DFT results

Hf on Ga's site with added H near the interface of amorphous Al2O3 on β-Ga2O3(-201), 2.3 Å deep, β-Ga₂O₃ side of interface 1 / r²SCAN (remark: one site in one model; its depth differs with its charge; not checked against measurements) / passivation reaction energy (negative if exothermic) exchanging atoms with H2 molecules (Fermi level at mid-gap of β-Ga2O3) -0.55 eV
an O vacancy with added H near the interface of amorphous Hf0.5Zr0.5O2 on amorphous SiO2, 0.3 Å into the amorphous Hf0.5Zr0.5O2 from interface 1 / HISS (remark: one site in one model; a lower structure may be missing; the passivant doesn't stay bonded at the defect; includes a wider rearrangement of the stack; not checked against measurements) / reaction energy of passivation with H₂ as the atomic reservoir, EF at midgap of amorphous Hf₀.₅Zr₀.₅O₂ (negative if exothermic) -0.50 eV